DFT results

Within HSE06, Zr on In's site next to interstitial O in bixbyite In2O3 (Ia-3) (charge 0, spin 1/2, on the In site with 6 O at a mean 2.19 Å, about C1 symmetry, nucleus: In with 6 O at 2.13 to 2.27 Å, 3.11 Å from the atom with the most spin) (remark: this charge is never the stable one; the isotropic part lacks core polarization) is found to have a Fermi contact hyperfine parameter a of ¹¹⁵In of -46.4 MHz and an axial component of the ¹¹⁵In hyperfine tensor, (A∥ − a_iso)/2 of -1.28 MHz.